MoNbN$_{2}$ (space group P$\bar{6}$m2, #187) by PET-OMAD-S (machine-learned potential) -> ΔH$_{f}$ -0.8 eV atom⁻¹
KFeCl3 (space group Pnma), +0.75% biaxial strain in the (010) plane by GGA-PBEsol -> magnetic moment 0.8 μ_B/atom
NaHgP (space group P63mc) by GGA-PBE -> minimum optical phonon frequency ω$_{min}$ at the Γ point (imaginary modes negative) 20.81 1/cm
SnZn$_{4}$S$_{3}$Se$_{2}$ (space group R3m, #160) by GGA-PBE -> minimum optical phonon frequency ω$_{min}$ at the Γ point (imaginary modes negative) -25.96 1/cm
kesterite Cu$_{2}$ZnSnS$_{4}$, +1% equibiaxial strain in (001) by r²SCAN -> energy difference ΔE with respect to the unstrained lattice 0.948 meV atom⁻¹, average of the two in-plane principal stresses (tension taken as positive) 0.797 GPa
MnNiAs (space group Pmm2, #25) by GGA-PBEsol -> average DOS within approximately ±0.2 eV of the Fermi level 0.537 states/eV per atom, degree of spin polarisation around E$_{F}$ -45.59 %, max. atomic spin moment m$_{s}$ 2.919 μB
ε-FeSi-type NiSi by vdW-DF2 -> ΔH$_{f}$ -0.1 eV atom⁻¹; vs experimental value: NiSi (Pnma): formation enthalpy -20.6 kcal/mol (298 K)
Mn$_{2}$ZnAl (space group P4/mmm, #123) by GGA-PBE (remark: doubtful: it includes the strain energy of another functional's geometry) -> ΔH$_{f}$ -0.1 eV atom⁻¹
Ge$_{5}$Si$_{7}$ (space group Cm, #8), +0.5% equibiaxial strain in (001) by GFN1-xTB (tight binding) -> theoretical smallest direct gap 0.478 eV
ordered Sn$_{0.25}$Si$_{0.75}$O$_{2}$ (space group P3, #143), +3% equibiaxial strain in (0001) by GGA-PBEsol -> a-axis lattice constant 5.356 angstrom, cell parameter along the c axis 8.929 angstrom, density ρ 2.477 g/cm³, mean nearest-neighbour distance 1.645 angstrom, shortest O–neighbor distance in the first coordination shell 1.609 angstrom, distance from O to its farthest first-shell neighbor 1.632 angstrom
ordered Ba$_{0.5}$Sr$_{0.5}$TiO$_{3}$ (space group R3m, #160), ε$_{biax}$ = +2% in the (0001) plane, all other strains zero by GGA-PBEsol -> theoretical energy gap 2.2 eV; vs experimental value: Ba0.5Sr0.5TiO3 (alloy, Pm-3m): optical gap 3.2 eV (film, spin-coated at 8000 rpm on Si(100), annealed 850 C, reflectance Tauc plot)
AgSn$_{2}$ (space group Fm$\bar{3}$m, #225) by GGA-PBEsol -> minimum optical phonon frequency ω$_{min}$ at the Γ point (imaginary modes negative) 95.10 1/cm
Ru$_{2}$CoNiSi$_{8}$ (space group R3m, #160), under an applied pressure of 12 GPa by MACE-MPA-0 (machine-learned potential) -> volume 13 Å³/atom
Fe2Pt (space group R32) by optB86b-vdW -> theoretical energy gap 0.0 eV
ordered Sc$_{0.5}$In$_{0.5}$N (space group R$\bar{3}$m, #166), +2% equibiaxial strain in (11$\bar{2}$0) by GGA-PBEsol -> volume 12 Å³/atom
Pd$_{2}$In$_{3}$ (space group P$\bar{3}$m1, #164), fixed Ni$_{2}$In$_{3}$ cell by DFT-LDA -> average DOS within approximately ±0.2 eV of the Fermi level 0.264 states/eV per atom